Computed values

galena (PbS) (Fm-3m), Ge_S center by DD-RSH-CAM (remark: a lower state may be missing; a further charge may be stable; this method missed its lab check) => lowest stable defect charge state -2 e
cubic Zn3MgSe4 (P-43m), Co_Mg center, ordered alloy by r2SCAN with HSE06 band edges (remark: this method missed its lab check) => lowest stable defect charge state -1 e
rhombohedral AlLaO3 (R-3c), Au_i center by HSE06 (remark: a further charge may be stable; a lower state may be missing; the guest may have taken a host atom's site; this method missed its lab check) => lowest stable defect charge state -1 e